DFT results

Crystal  Method  Remark  Reaction energy with each species adsorbed separately [eV]
surface reaction N₂H₄(ads) + I(ads) → NH₂NH(ads) + HI(ads) on N-terminated ε-TaN(101̄1)  RPBE//rev-vdW-DF2  not checked against measurements  1.16
dissociation of adsorbed CH₂C(CH)CH₂ into CH₂C(C)CH₂* and H* on Al-terminated NiAl(100)  r2SCAN+rVV10//rev-vdW-DF2  not checked against measurements  0.46